DFT results

RbGa₂F₇ (space group Cmmm) by GGA-PBEsol => mean electronic relative permittivity 2.457, long-wavelength refractive index (mean over directions) 1.567
nickel phosphorus triselenide (space group R-3) by rev-vdW-DF2 (remark: not the ground state) => density of states within about 0.2 eV of the Fermi level 0.708 states/eV per atom, spin polarisation near the Fermi level 7.19 %, largest spin moment on one atom 0.519 μB
Mg2Ga2S2Se3 (space group P-3m1) by rVV10 => formation energy -1.0 eV/atom
CoNi₂Ga₃ (space group P4/mmm) by GGA-PBEsol => elastic constant C33 201.3 GPa, elastic constant C44 105.6 GPa, Poisson's ratio (Hill average) 0.361, longitudinal speed of sound in a polycrystal 5.340 km/s, transverse speed of sound in a polycrystal 2.490 km/s, elastic Debye temperature 367.4 K
1T-niobium(IV) selenide by rVV10 => computed band gap 0.0 eV; vs lab value: NbSe2 (P63/mmc): band gap = 0 eV (a metal, no gap)
Sn₃Pb₃O₈ (space group Pm) by r²SCAN => formation energy -1.2 eV/atom
β′-molybdic oxide, Al_Mo (site 2 of 2), 1-in-8 replacement by HSE06 => computed widest gap near the Fermi level 2.526 eV, computed gap between filled and empty levels 2.526 eV, net spin moment of the cell 3 μB, largest spin moment on one atom 0.871 μB; vs lab value: undoped MoO3 (Pnma): band gap = 2.9 eV (direct)
KAuBr₃, slab model of the (100) surface, thickness ≈ 11 Å, indices referred to the ordered cell, Cl substituted for the outermost Br by GGA-PBEsol => mean distance to the nearest neighbour 2.585 Å, height between the outermost atoms 10.24 Å
Pb5SnTe6 (space group C2/m), (010) surface, 20.4 Å film by HSE06 => computed smallest direct gap 0.880 eV
SnBr2 (space group P63/m), (10-10) surface, 14.3 Å film by HSE12s => electron affinity 3.5 eV
CsNa₂TaSeS₃ (space group Cm) by GGA-PBEsol => computed band gap 2.3 eV
AuAg2In (space group I-4m2) by PET-OMat-S (machine-learned potential) => shear modulus (Hill average) 13.79 GPa, Young's modulus (Hill average) 39.27 GPa, elastic constant C11 92.87 GPa, elastic constant C12 79.54 GPa, elastic constant C13 84.18 GPa, elastic constant C33 92.41 GPa
CsFeF₄ (space group Pbcm) by r²SCAN (remark: not the ground state; doubtful) => formation energy -2.8 eV/atom
CaAlSiN3 (space group P21), (100) surface, 14.7 Å film by optB86b-vdW (remark: doubtful: it includes the strain energy of another functional's geometry) => surface energy 1.7 J/m2
(10-10)-oriented Ni3Sn-type Ti₃In surface, 10.1 Å thick film by r²SCAN => surface energy 1.8 J/m2
tetragonal monostrontium ruthenate (space group I4/mcm), Sc_Ru, 1-in-8 replacement by HSE06 => density of states within about 0.4 eV of the Fermi level 0.075 states/eV per atom, spin polarisation near the Fermi level -99.60 %, net spin moment of the cell 15 μB, largest spin moment on one atom 1.617 μB
ordered CrSeCl₀.₅I₀.₅ (space group Pmm2) by MS-B86bl (remark: doubtful: it includes the strain energy of another functional's geometry) => formation energy -0.7 eV/atom
Zr₅FeSb₃ (space group P6₃/mcm), Pb_Sb, 1-in-12 replacement by PET-OMat-S (machine-learned potential) => substitution energy 1.0 eV
BiTe₂Cl₄ (space group P-1) by evGW0@PBEsol => computed band gap 2.5 eV
ordered Mg₀.₄Cd₀.₆S (space group Imm2) by HISS => computed widest gap near the Fermi level 3.204 eV, computed gap between filled and empty levels 3.204 eV
Pd₃CuO₆ (space group R3), Hᵢ⁰, periodic cell with 40 atoms by r²SCAN => density of states within about 0.4 eV of the Fermi level 0.528 states/eV per atom
Ag₈Sn (space group I4/mmm) by r²SCAN => density 10.09 g/cm³, mean distance to the nearest neighbour 2.892 Å, mean distance from Ag to its 12 nearest neighbours 2.936 Å
(11-20)-oriented potassium hexafluorophosphate surface (space group R-3), 14.6 Å thick film by GGA-PBEsol => computed band gap 7.2 eV
(100)-oriented VAu surface (space group P2₁/m), 5.5 Å thick film by PET-OMat-S (machine-learned potential) => surface energy 1.2 J/m2